Compound	Symmetry	System	Theory	Remark	Result
Pt3Sc2Si2	Pbam	r²SCAN geometry, c < a < b setting	r²SCAN	-	ballistic conductance per area (across the (111) plane) 0.167 ×10¹⁵ S/m²
deprotonation of [TiCl3(OH)(H2O)2] to [TiOCl3(H2O)2]⁻ and H⁺ in aqueous solution	-	-	LC-ωPBE-D3(BJ)/SMD//B3LYP-D4 with no outer waters and a literature proton hydration energy	the same calculation in ωB97M-V/SMD missed its lab check; the method's mean absolute error on like measurements is 4.1 log units	pKa at 25 °C -2.6
Co at the Σ11 (113)[1-10] symmetric tilt grain boundary in fcc Cu	-	substituting for Cu, 4.72 solute atoms per nm²	LDA + Landauer transport	the same calculation in r2SCAN missed its lab check on pure metals' clean boundaries; the solute hardly binds there; the solute's site lies off the boundary plane; the functionals differ widely on the added resistance; what a magnetic solute adds depends strongly on the functional; may not be converged	specific resistance added to the clean boundary's 0.282 fΩ m²; specific resistance 0.346 fΩ m²; mean electron reflection probability 28.2 %; Landauer conductance per area 0.8163 ×10¹⁵ S/m²
non-crystalline In-Zn oxide of metal composition In:Zn = 2:1	-	O atom (bonded to 3 In; 3.35 Å from the defect) at an O vacancy (charge +2; the missing O was bonded to 3 In and 1 Zn; nearest metals In at 2.1 Å, In at 2.2 Å, Zn at 2.3 Å, In at 2.7 Å and Zn at 3.2 Å)	r²SCAN	not checked against measurements; a learned potential made the glass; includes a lasting rearrangement of the glass; without the cell's charged background, about 0.2 eV higher per unit of positive charge; with the core hole its sign may differ	initial-state O 1s binding-energy shift (relative to its element's mean in the defect-free film) -0.17 eV; initial-state O 1s binding-energy shift (relative to the same atom without the defect) 0.07 eV
the gas-phase dissociation Ni(CO)3(NH3) → Ni(CO)2(NH3) + CO	-	-	PBE0-D3(BJ)//ωB97X-D3(BJ)	not checked against measurements	bond dissociation energy at 0 K 1.13 eV
the reaction CH3OH* → CH2OH* + H* on Rh(111) precovered with 7.0 Cl per nm²	-	1.01 nm² cell	RPBE//rev-vdW-DF2	-	reverse activation barrier from the separately adsorbed products 0.44 eV; energy of the transition state relative to the gas-phase reactant 1.57 eV; energy of the transition state less that on the clean surface, both relative to the gas 0.71 eV
Ni on Mo's site in free-standing monolayer 2H-MoS2	-	-	dielectric-dependent range-separated hybrid r2SCAN	such values missed their lab check	transition level above valence band (+1/0) 0.67 eV; transition level below conduction band (+1/0) 2.08 eV; transition level relative to the vacuum level (+1/0) -5.99 eV; transition level above valence band (0/-1) 1.74 eV; transition level below conduction band (0/-1) 1.01 eV; transition level relative to the vacuum level (0/-1) -4.92 eV
OH-covered amorphous SiO2 (4.1 nm⁻²)	-	etch step (*O)3Si(OH) + HF(g) + NH3(g) → (*O)2SiF(OH) + *OH + NH3(g) (HF breaking the Si-O back bond, with NH3 as the proton's relay), Si site with initial Si–O bond lengths of 1.60, 1.63, 1.64 and 1.64 Å, cell area 1.45 nm²	rev-vdW-DF2//r2SCAN+rVV10	r2SCAN+rVV10 missed its lab check on barriers; a higher saddle may lie on the way; one patch of a glass that a learned potential made; one site of one small amorphous model; the saddle covers only a later part of the step; the saddle covers only part of the step; the surface is metastable, as it has a lower form	reverse barrier (from the adsorbed products) 0.49 eV
β-Si3N4(0001) with 6.0 NH2 and 6.0 NH per nm²	-	Ti atom (in C9H21O3Ti; bonded to 3 O, and to N of the surface) of the adsorbed product of the step N-H* + Ti(OiPr)4 → N-Ti(OiPr)3* + iPrOH, coverage 0.67 per nm²	r2SCAN ΔSCF on r2SCAN+rVV10 geometries	its lab check passed, but had no case like this; its calibration, in a metal, may not carry over; the product may have lower forms; less sure, as electrons probably drifted into a level that the hole pulls down; less sure for a transition metal in a compound	core-level Ti 2p3/2 binding energy (from the vacuum level of the adsorbate-free surface, calibrated to one measured line) 460.91 eV
a-In–Ga–Zn–O with cation ratio In:Ga:Zn = 1:3:2	-	O atom (bonded to 1 In and 2 Ga; 3.32 Å from the defect) at interstitial H (charge -1; as H on metal; nearest metals Ga at 1.6 Å, Zn at 2.0 Å, Ga at 2.6 Å, Ga at 2.9 Å and Ga at 3.0 Å)	LAK on r2SCAN geometries	such values missed their lab check; a learned potential made the glass; usually not the lowest form at this charge	quadrupole coupling C_Q of ¹⁷O 4.66 MHz
single Cr adatom on a free-standing pristine 1T-HfS2 monolayer	-	-	r2SCAN+rVV10	this method missed its lab check; may not be converged	energy relative to the free atom (at the transition state for passing through) 1.00 eV; energy relative to bulk Cr (at the transition state for passing through) 4.75 eV
clean α-Al2O3(0001) surface	-	etch step CH2F2(g) → CH2F (on 1 O) + F (on 1 Al) (CH2F2 breaking its C-F bond), in-plane cell area of 1.37 nm²	HSE06-D3(BJ)//r2SCAN+rVV10	not checked against measurements	adsorption energy before reaction (negative if bound) -0.85 eV; reaction energy (from the separated reactants to the product) -2.02 eV